TaAu<sub>3</sub> (P-6m2, hexagonal) / PBEsol / ρ<sub>0λ</sub> within the basal plane 10.21 10⁻¹⁶ Ω m² / ρλ product along [001] 14.18 10⁻¹⁶ Ω m² / total-energy difference E − E_P4/mmm 63.75 meV/atom
MgAg<sub>2</sub>SiS<sub>4</sub> (Pmn2<sub>1</sub>, orthorhombic) / PET-OMAD-S (machine-learned potential) / mean atomic volume 21.0 Å3/atom
Sb<sub>2</sub>S<sub>2</sub>Se (R-3m, rhombohedral), at 1.5 gigapascals / r²SCAN+D3(BJ) / ΔV/V -3.759 %
Au<sub>2</sub>ZnGeTe<sub>4</sub> (I-42m, tetragonal) / r2SCAN / electronic density of states near the Fermi level (within about 0.2 eV) 0.142 states/eV per atom
Sc<sub>2</sub>ZnSnN<sub>4</sub> (Pm, monoclinic) / r2SCAN / mean atomic volume 14.0 Å3/atom
ordered Hf<sub>0.75</sub>Ti<sub>0.25</sub>Ir (Imm2, orthorhombic), -1.5% (100) biaxial strain / HSE06 / computed band gap 0.00 eV
CdGa<sub>4</sub>P<sub>4</sub>Se (R3m, rhombohedral), under +1.8% shear between [1-100] and [11-20] / HISS+SOC / computed band gap 2.38 eV
Nb<sub>4</sub>Ru<sub>3</sub>Mo<sub>2</sub> (P-3m1, trigonal) / HSE06 (remark: doubtful: it includes the strain energy of another functional's geometry) / E<sub>form</sub> -0.21 eV/atom
TaNb<sub>2</sub>MoP<sub>4</sub> (P3m1, trigonal) / r2SCAN / E<sub>form</sub> -0.97 eV/atom
NbWSi (Fmmm, orthorhombic), in the unit cell of HfWSi / r²SCAN+SOC / electronic density of states near the Fermi level (within about 0.2 eV) 0.767 states/eV per atom
CaAg<sub>5</sub>Ga (I-4m2, tetragonal) / LDA / E<sub>form</sub> -0.20 eV/atom
SrCu<sub>2</sub>Al<sub>9</sub> (P6/mmm, hexagonal) / PET-OMat-S (machine-learned potential) / elastic stiffness coefficient c<sub>44</sub> 21.65 GPa / Poisson's ratio from the Hill-averaged bulk and shear moduli 0.336 / longitudinal wave speed c<sub>L</sub> in a polycrystal 5.413 km/s / transverse elastic wave velocity in the polycrystal 2.688 km/s / Debye temperature (elastic) 339.8 K
BiSbSeTe<sub>2</sub> (P2/m, monoclinic), -1.5% uniaxial deformation along [010] / LDA / elastic strain energy 1.287 meV/atom / σ<sub>uniaxial</sub> (tensile > 0) -0.912 GPa
In3GaSe3S (Cm), at 2 GPa / HSE06+D3(BJ) / mean atomic volume 25.0 Å3/atom
TiMoS4 (R3m) / GFN1-xTB (tight binding) (remark: doubtful: it relaxed to a cell whose proportions differ from the given one's by over 8%; without LO-TO splitting) / highest optical phonon frequency at Γ 394 cm⁻¹
B20 AuBe / r2SCAN / resistivity ρ at 300 K 24.5 micro-ohm cm
MoNiGa (Imma) / SOGGA / E<sub>form</sub> -0.30 eV/atom
FeGa (Pm-3m, cubic) / WC+SOC (remark: doubtful: the result may owe much to the strain of another method's geometry) / electronic density of states near the Fermi level (within about 0.2 eV) 1.271 states/eV per atom
Cd2HfO4 (C2/m) / PBEsol (remark: doubtful: two programs disagree under PBEsol) / Poisson's ratio from the Hill-averaged bulk and shear moduli 0.314 / longitudinal wave speed c<sub>L</sub> in a polycrystal 3.943 km/s / transverse elastic wave velocity in the polycrystal 2.054 km/s / Debye temperature (elastic) 287.8 K
TaNb<sub>5</sub>S<sub>6</sub> (P-31m, trigonal), +1% (0001) biaxial strain / PBEsol / electronic density of states near the Fermi level (within about 0.4 eV) 0.601 states/eV per atom / elastic strain energy 2.844 meV/atom / mean in-plane stress σ<sub>∥</sub> (positive = tensile) 3.006 GPa
MoP<sub>2</sub> (Fd-3m, cubic) / PET-MAD-S 1.6 (machine-learned potential) / mean atomic volume 46.7 Å3/atom
SrSiO<sub>3</sub> (R-3, rhombohedral) / LDA / lowest zone-center optical phonon frequency (negative if imaginary) 149.7 cm⁻¹
Ca2Pd4SiGeAs2 (Amm2) / r²SCAN-L / mean atomic volume 18.7 Å3/atom
Ga2STe2 (I41md) / MS-PBEl / E<sub>form</sub> -0.37 eV/atom